Computed values

A random O atom in amorphous InGaZnO₄ (a-InGaZnO₄) (in the absence of defects) was studied in r²SCAN with half a core hole (remark: such values missed their lab check; a learned potential made the glass), where its mean O K-edge NEXAFS onset of the 7 sites having 1 In, 1 Ga and 2 Zn as bonded neighbours (threshold of 0.25 Mb, spectra broadened by 1 eV and calibrated to the experimental peak of ZnO) equals 532.16 eV, its intensity-weighted mean energy of O K-edge absorption in the 528–548 eV range, averaged over 64 sites, with spectra broadened by 1 eV and calibrated to the measured peak of ZnO equals 538.86 eV, its O K-edge XANES centroid energy (min. of 64 sites, range 528–548 eV, broadening 1 eV, calibrated to the expt. ZnO peak) equals 538.07 eV, its O K-edge absorption centroid (528–548 eV, 1 eV broadening, calibrated to the measured ZnO peak, maximum over 64 sites) equals 539.61 eV, its 1-sigma spread of the intensity-weighted mean energy of the O K-edge absorption over 64 sites equals 0.33 eV and its mean O K-edge absorption centroid energy of the 5 O atoms bonded to 2 Ga and 1 Zn (window 528–548 eV, broadening 1 eV, energy scale calibrated to the measured peak of ZnO) equals 539.12 eV.
The reaction Ru(C6H6)(chd) → Ru(C6H6)* + chd (Ru(C6H6)(chd) = (benzene)(1,3-cyclohexadiene)ruthenium) at a full inhibitor layer of acetic acid (bound by AcOH + OH* → C2H3O2* + H2O; 3.4 per nm²) on OH-terminated amorphous SiO₂ (4.1 OH nm⁻²) (in-plane cell area 1.45 nm², pressure of the gas 10 Pa) was studied in transition-state theory on optB88-vdW//r²SCAN+rVV10 (remark: not checked against measurements; from a constrained structure, not a true saddle; one patch of a glass that a learned potential made; the constraint may raise the top; the products lie above the transition state; the separated products may be too high; the slab has a lower form; with estimated vibrations), where its log10 of net reaction events per site per second at 150 °C, disregarding competing reactions equals -24.4, its log10 of net reaction events per site per second at 250 °C, disregarding competing reactions equals -19.6 and its log10 of net reaction events per site per second at 350 °C, disregarding competing reactions equals -16.6.
A C atom (bonded to N and 2 C; one of 2 alike) of intact adsorbed benzotriazole on Mo(110), with half a layer of O in threefold hollows (2×1) (coverage 0.89 per nm²) was studied in r²SCAN on r²SCAN+rVV10 geometries, where its C Bader charge (ground state) equals 0.36 e, its Bader charge of C with the core hole (hole charge included) equals -0.84 e, its Bader electron gain ΔN of the adsorbate in response to core ionization (overestimates the transferred charge) equals 0.80 and its peak-to-peak variation of the initial-state carbon 1s shift among like atoms equals 0.22 eV.
CCO(a) → C2(a) + O(a) on the Ru(0001) surface with a preadsorbed oxygen density of 13.8 atoms/nm² (surface cell area 1.02 nm²) was studied in harmonic transition-state theory on r²SCAN+rVV10//rev-vdW-DF2 (remark: the same calculation in rev-vdW-DF2 missed its lab check on clean surfaces' barriers), where its log10 of the rate constant of the forward reaction in s⁻¹ at 200 °C equals -35.1, its log10 of the rate constant of the forward reaction in s⁻¹ at 300 °C equals -26.9, its log10 of the rate constant of the forward reaction in s⁻¹ at 400 °C equals -21.1 and its log10(k_rev/s⁻¹) at 300 °C, per site at unit coverages equals 4.6.
The etch step (*Ge)(*Si)(*SiH)SiH + H(g) → (*Ge)(*Si)SiH2 + *SiH• (H• breaking the Si-Si dimer bond; Ge in place of one of the site's Si neighbours) on Si(100)-(2×1) slab fully H-capped at the dimers, one H per dimer atom (1.18 nm² surface cell) was studied in r²SCAN+rVV10, where its new Si–H bond length in the product equals 1.49 Å.
Within hybrid DFT (HSE06), an Os substitutional on Hf (Os_Hf) in baddeleyite-type HfO₂ (μ_tot(q = +1) = 3 μB, μ_tot(q = 0) = 2 μB) (remark: such barriers missed their lab check, and real ones can be far lower) is found to have a Marcus-theory energy barrier to electron capture, initial charge +1 of 1.48 eV.